tetragonal Zr3Si5C8 (P-4, no. 81), (100) plane strained biaxially by +0.5% by LDA → lattice constant c 8.988 Å, density 4.370 g/cm³, mean distance to the nearest neighbour 1.942 Å, shortest distance from C to its first shell of neighbours 1.887 Å, longest distance from C to its first shell of neighbours 2.151 Å, strain normal to the (100) plane -0.572 %